pre-reactive complex for the protonolysis reaction In(CH3)3 + CH3SH → In(CH3S)(CH3)2 + CH4 in the gas phase, multiplicity: singlet by ωB97M-V//ωB97X-D3(BJ) (remark: not checked against measurements) -> enthalpy at 298 K relative to the separated reactants -41.1 kJ/mol
gaseous Ta(GeH3)Cl4, name: tetrachloro(germyl)tantalum by G0W0@ωB97X-D3(BJ)//ωB97X-D3(BJ) (remark: not checked against measurements) -> binding energy of occupied level 13 (counted from the highest, with levels of like energy grouped) 14.4 eV, binding energy of occupied level 14 (counted from the highest, with levels of like energy grouped) 14.8 eV, binding energy of occupied level 15 (counted from the highest, with levels of like energy grouped) 18.4 eV, binding energy of occupied level 16 (counted from the highest, with levels of like energy grouped) 25.0 eV, binding energy of occupied level 17 (counted from the highest, with levels of like energy grouped) 25.6 eV